monoclinic Ni2GaS3 (Cc, #9) / r2SCAN / formation energy per atom: -0.57 eV/atom